r2SCAN meta-GGA predicts that MnFe2Co3 in P4/mmm has a V/N of 11.5 Å^3/atom.
SCAN predicts that the Cr-Ga compound CrGa$_2$ in P6/mmm has an electronic density of states near the Fermi level (within about 0.2 eV) of 0.453 states/eV per atom, a mean Fermi velocity ⟨v$_F$⟩ of 5.843 10⁵ m/s, a spin polarisation in the vicinity of the Fermi level of 13.76 % and a largest single-site spin moment (m$_{max}$) of 3.434 μB.
r²SCAN+D3(BJ) predicts that indium gallium sulfide (InGaS$_3$) in Cmc2$_1$ (-0.75% biaxial strain in the (010) plane) has an E(ε) − E(0) of 1.089 meV/atom and a ⟨σ$_∥$⟩ (tension positive) of -1.064 GPa.
HSE06+D3(BJ) gives As2OSeS in P1, #1 (-2.4% biaxial strain in the (010) plane, other dimensions held) a theoretical bandgap of 1.11 eV.
DFT-LDA gives KRb3Pd2H4 in Amm2, #38 (remark: doubtful: it includes the strain energy of another functional's geometry) a formation enthalpy of -0.28 eV atom⁻¹.
HSE06 hybrid DFT gives sodium indium iodide (Na$_2$InI$_3$) in Immm a theoretical bandgap of 2.92 eV.
r2SCAN meta-GGA predicts that the Mg-Ru-Ga compound Mg$_2$RuGa$_3$ in R-3m has an electronic density of states near the Fermi level (within about 0.2 eV) of 0.366 states/eV per atom.
HISS gives RbKBr2F2 in Cmcm (+3% biaxial strain in the (100) plane, other dimensions held) a theoretical bandgap of 3.95 eV.
HSE06 hybrid DFT predicts that Cd$_4$SSe$_2$Te in P-4m2 has a theoretical bandgap of 1.40 eV.
HSE06 hybrid DFT predicts that yttrium tungsten oxide (Y$_6$WO$_{12}$) in R-3 (-1.5% biaxial strain in the (11-20) plane) has a theoretical bandgap of 4.51 eV.
r2SCAN meta-GGA predicts that the Zr-Ta-Pt compound ZrTa$_5$Pt$_2$ in P-4m2 has an electronic density of states near the Fermi level (within about 0.2 eV) of 0.682 states/eV per atom.
HSE06 hybrid DFT gives magnesium cadmium oxide (MgCdO$_2$) in R3m (at 4 GPa) a theoretical bandgap of 2.21 eV.
vdW-DF-cx gives KRbNa2Cd2Te4 in C222 a bulk modulus K of 20 GPa.
r2SCAN meta-GGA gives magnesium zinc oxide (Mg$_2$ZnO$_3$) in I4/mmm a cell length a of 2.989 Å, a c lattice constant of 12.66 Å, a density of 4.756 g cm⁻³, an avg. NN distance r$_{NN}$ of 2.101 Å, a minimum first-shell distance around Mg of 2.098 Å and a first-shell Mg bond distance (max.) of 2.114 Å.
r2SCAN meta-GGA gives TaAsSe in Pbcm a V/N of 19.3 Å^3/atom.
MS-PBEl predicts that the Ba-Mg-Au-Ag compound BaMgAuAg in R3m has a V/N of 28.1 Å^3/atom.